Calculated properties

formula  space group  theory  calculated widest DOS gap near the Fermi level EF [eV]  calculated HOMO-LUMO energy gap ΔEHL [eV]
B4P2AsSb  Cm  DFT (LDA)  0.662  0.662